According to r2SCAN+rVV10, the reaction Mo(CO)6 → Mo(CO)5* + CO at a full inhibitor layer of HCOOH (bound by HCOOH + OH* → CHO2* + H2O; 4.1 per nm²), less one molecule per cell, on OH-terminated amorphous SiO2 (4.1 OH nm⁻²) (1.45 nm² of surface per supercell) (remark: one patch of a glass that a learned potential made; the slab has a lower form) has a Bader charge of the reacting O atom at the transition state of -1.50 e, a Bader charge of the reacting Mo atom at the transition state of 1.42 e and a Bader charge of the reacting C atom at the transition state of 1.17 e.
At the r2SCAN+rVV10 level, the reaction O-H* + AlMe3 → O-AlMe2* + CH4 (AlMe3 = trimethylaluminium) at a full inhibitor layer of (dimethylamino)trimethylsilane (bound by SiMe3(NMe2) + H* → SiC3H9* + C2H7N; 2.7 per nm²) on OH-terminated amorphous Al2O3 (7.2 OH nm⁻²) (1.11 nm² of surface per supercell) (remark: one patch of a glass that a learned potential made; the slab has a lower form) shows a Bader charge of the reacting O atom at the transition state of -1.59 e, a Bader charge of the reacting H atom at the transition state of 0.43 e, a Bader charge of the reacting Al atom at the transition state of 2.43 e and a Bader charge of the reacting C atom at the transition state of -0.59 e.